Calculated properties

We ran LDA on MgRh2Al in P4/mmm and found that its N(E) within ~0.2 eV of EF is 0.289 states/eV per atom and its Fermi velocity averaged over the Fermi surface is 7.481 10⁵ m/s.
We ran PBEsol on Ti2WAl in P4/mmm and found that its N(E) within ~0.2 eV of EF is 0.604 states/eV per atom, its Fermi velocity averaged over the Fermi surface is 3.883 10⁵ m/s, its Voigt–Reuss–Hill shear modulus is 79.56 GPa, its E_VRH is 203.5 GPa, its elastic stiffness coefficient c11 is 254.4 GPa and its elastic stiffness coefficient c12 is 115.9 GPa.